Calculated properties

DFT (r2SCAN) gives Cd-doped Σ7 (321)[-111] symmetric tilt grain boundary in fcc Al (one solute per 1.19 nm² of GB, occupying the most loosely packed Al site) (remark: this method missed its lab check) a solute binding energy relative to a substitutional site in bulk Al, negative if bound of -0.44 eV.